Calculated properties

| Compound | Symmetry | Case | Theory | Result | lab value |
|---|---|---|---|---|---|
| Mg3P2 | P-3m1 | - | PBE0 | calculated Eg (direct) 3.309 eV | Mg3P2 (Ia-3): band gap 1.6 eV (approximate value) |
| ordered Mg0.5Zn0.5O | P-6m2, hexagonal | +0.8% [0001] uniaxial strain | PBEsol | volume per atom 11 Å3/atom | - |